Simulation summary

Task: estimate the WC result for Ba5P2OSe (P4/mmm, #123) (remark: doubtful: it includes the strain energy of another functional's geometry).
Answer: E_form -1.51 eV atom⁻¹

Task: estimate the MS2 result for Sr2BiSbO6 (R-3) (remark: doubtful: it includes the strain energy of another functional's geometry).
Answer: E_form -2.22 eV atom⁻¹

Q: What does GGA-PBEsol give for TiFeO3 (R-3c, #167) (remark: not the ground state)?
A: The E_form is -1.93 eV atom⁻¹.
In the lab, TiFeO3 (ilmenite, R-3) shows a formation enthalpy of -1233.3 kJ/mol (298 K).

Task: estimate the LDA result for PtTi4Al5 (P4/m, #83) (remark: doubtful: it includes the strain energy of another functional's geometry).
Answer: E_form -0.49 eV atom⁻¹

Q: What does WC give for SrCa3O4 (Pm-3m)?
A: The E_form is -2.94 eV atom⁻¹.

Task: estimate the GGA-PBEsol result for PdCoNi2Ge2 (P-6m2, #187).
Answer: E_form -0.23 eV atom⁻¹

Task: estimate the GGA-PBEsol result for Mg2SnTe3 (P-3m1).
Answer: E_form -0.63 eV atom⁻¹

Q: What does MACE-MPA-0 (machine-learned potential) give for Ni2Cu3 (P-3m1, #164)?
A: The E_form is 0.27 eV atom⁻¹.

Q: What does SevenNet-l3i5+D3(BJ) (machine-learned potential) give for NaScTi2O6 (R3, #146)?
A: The E_form is -3.05 eV atom⁻¹.

Q: What does rev-vdW-DF2 give for InGaTe3 (R3m)?
A: The E_form is -0.20 eV atom⁻¹.

Task: estimate the rev-vdW-DF2 result for Hf6Ga2C (P4/mmm, #123) (remark: doubtful: it includes the strain energy of another functional's geometry).
Answer: E_form -0.40 eV atom⁻¹

Q: What does PET-MAD-S 1.6 (machine-learned potential) give for InGaAlAs3 (P3m1)?
A: The E_form is -0.45 eV atom⁻¹.

Q: What does OFR2 give for CuPd3Au2Sn8 (Pm) (remark: doubtful: it includes the strain energy of another functional's geometry)?
A: The E_form is -0.28 eV atom⁻¹.

Task: estimate the GGA-PBEsol result for AlBSb2 (R3m, #160).
Answer: E_form 0.33 eV atom⁻¹

Task: estimate the WC result for CsK2AsO4 (I-42m) (remark: doubtful: it includes the strain energy of another functional's geometry).
Answer: E_form -1.69 eV atom⁻¹

Q: What does r²SCAN give for MnCo4Pd (P2/m, #10)?
A: The E_form is -0.03 eV atom⁻¹.